First-principles data

When In2 Ni1 (Fm-3m) is calculated with GGA-PBEsol, the min. optical phonon freq. at Γ (imag. as negative) is 140.0 cm⁻¹, the electron-phonon mass enhancement parameter λ is 0.251 and the electron mean free path λ (300 K) is 18.60 nm.
When Pt2 Se7 Te1 Zr2 (P3m1) is calculated with optB86b-vdW (remark: doubtful: it includes the strain energy of another functional's geometry), the ΔEf is -0.9 eV per atom.
We ran optB86b-vdW on MgV2O6 (magnesium metavanadate) (C2/m) (-1.6% (001) biaxial strain) (remark: doubtful: this method may have relaxed the cell to another structure than the given one) and found that its calculated electronic band gap is 2.6 eV.
When rhombohedral graphite (carbon) (R-3m) (+3.38% [1-100]/[11-20] shear strain) is calculated with rVV10, the min. optical phonon freq. at Γ (imag. as negative) is 859.2 cm⁻¹.